DFT results

Within r²SCAN, the S_{O} defect in pyrite-type lead(IV) oxide (1 in 32) is found to have a unit cell dimension a of 5.398 Å, an average distance from the dopant site to its 3 nearest neighbors of 2.540 Å and a lattice volume change on a per-atom basis of 1.765 %.
Within HISS, the (100) surface of Pb3S2Se (Immm) (8.4 Å film) is found to have a calculated direct gap E_g,dir of 2.169 eV.
tetragonal As4Au4BiPd4Sb3Sr4 (#107) was studied in SevenNet-0 (machine-learned potential), where its maximum zone-centre vibrational frequency of the computational cell equals 175.3 cm-1 and its mixing enthalpy with respect to P4/nmm SrPdAuAsSb and P4/nmm SrPdAuAsBi equals -4.368 meV/atom.
Within r2SCAN+rVV10, the neutral V_{Ge} defect in cubic FeGeRuTi (#216) (32-atom cell) (remark: doubtful) is found to have a net μ_spin per cell of 3.906 Bohr magnetons and a maximum local spin moment of 1.843 Bohr magnetons.